Simulation summary

Crystal  Symmetry  System  Method  Result
olivine Mg2GeO4  -  V_Mg, site 4a at 0 0 0  r²SCAN with HSE06 band edges  PL FWHM (300 K, electron capture, initial charge -1) 0.72 eV
PtS2  R-3m, No. 166  N_S  r²SCAN+rVV10 with HSE06 band edges  number of unpaired electrons in the +1 charge state 0.00; number of unpaired electrons in the 0 charge state 1; number of unpaired electrons in the -1 charge state 0.00